Calculated properties

Compound & Symmetry & Case & Theory & Remark & Result \\
\hline
scheelite-type strontium chromate & - & Tm atom occupying a Sr lattice site & HSE06 & further charges may be stable; 4f levels left out & transition level ε(+/0) measured from the VBM 2.97 eV; donor ionization energy (+/0) 0.88 eV \\
MgW0.9Mo0.1O4 & P2/c & random alloy & r2SCAN & - & mean atomic volume 10.9 A^3/atom \\
Ti(O0.9375Se0.0625)2 & Pbca, No. 61 & random-alloy phase & HSE06 & - & calculated Eg 2.16 eV \\
Ba2Rh3 & P-3m1, No. 164 & - & r²SCAN+rVV10 & - & energy of exfoliation 27.6 meV/Å^2; layer exfoliation energy (ΔE_exf) 95 meV/atom; monolayer DOS at EF 0.84 per eV per atom; work function W of the 2D sheet 2.17 eV; geometric thickness of one layer (without vdW radii) 4.63 Å \\
SrAu2SnS4 & I222, No. 23 & - & r²SCAN+rVV10 & - & energy of exfoliation 29.3 meV/Å^2; layer exfoliation energy (ΔE_exf) 181 meV/atom; single-layer ionisation potential 6.52 eV \\
zinc-blende GaAs & F-43m & S on As's site next to a vacancy of As & HSE06 & S_As–v_As can rearrange into a lower defect & metastable transition level ε(2+/+) measured from the VBM 0.57 eV; metastable transition level ε(2+/+) measured down from the CBM 0.78 eV \\
BiNi2BP2O10 & P2_1/m, No. 11 & neutral P vacancy, P-rich conditions & r²SCAN+U & - & energy of formation 12.30 eV \\
ordered ZnSn0.5Si0.5As2 & I-42m, No. 121 & (110) face, half a layer of Zn termination above As & r2SCAN & - & azimuthally averaged tensile surface stress 0.4 N/m \\
ordered BeSe0.5S0.5 & I-42d, No. 122 & F atom occupying a Se lattice site, in the growth environment that most promotes this defect & r²SCAN with HSE06 band edges & - & energy of defect formation with the Fermi level at the gap centre 1.74 eV \\
Li6Ho(BO3)3 & P2_1/c, No. 14 & N atom occupying an O lattice site, site 4e, (x, y, z) = (0.35, 0.69, 0.16), μ limit with the lowest defect E_form & r²SCAN with HSE06 band edges & - & formation energy (charge +1, Fermi level at VBM) 1.99 eV; formation energy (charge 0, Fermi level at VBM) 2.66 eV; formation energy (charge -1, Fermi level at VBM) 5.14 eV \\
BaNpO2(PO4)·H2O & P21/c & (110) surface, ending in OH (out of BaO2PH) over H, H (out of NpO3H), O, OH (out of O2H), O (out of BaO), BaO (out of BaO3H), NpO3 (out of NpO3H), Np, P, BaOP (out of BaO2PH) and O & r2SCAN & - & m_loc of the uppermost Np sites 1.55 Bohr magnetons \\
CsNaMoO4·2H2O & P2_12_12_1, No. 19 & (101) face, O termination above Cs, from the bulk band edges & HSE06 & - & electron affinity 0.98 eV \\
double perovskite La2MgPtO6 & - & H interstitial, in the growth environment that most promotes this defect & r²SCAN with HSE06 band edges & - & energy of defect formation with the Fermi level at the gap centre 1.71 eV \\
C13H10CdFNO5 & P-1, No. 2 & (011) face, O termination above 2 H & r²SCAN+rVV10 & - & O surface-atom displacement along the outward normal, referenced to the slab center -0.34 Å \\
Hf0.114Zr0.886S2 & P-3m1, No. 164 & random-alloy phase & r²SCAN+rVV10 & - & mixing energy 0.2 meV/atom; interaction parameter of mixing Ω_mix 0.007 eV per shared site; ρ_calc 4.02 g/cm³; volume expansion relative to Vegard's rule 0.0 % \\
ZnInF3 & Cmcm, No. 63 & (010) face, In termination above 2 F, from the bulk band edges & HSE06 & - & IP 4.48 eV \\